Simulation summary

MgCa [Pm-3m] by PBEsol → calculated band gap 0.0 eV
tetragonal MgIn2 [No. 139] by MACE-MPA-0 (machine-learned potential) (remark: without LO-TO splitting) → top zone-centre optical mode 173 1/cm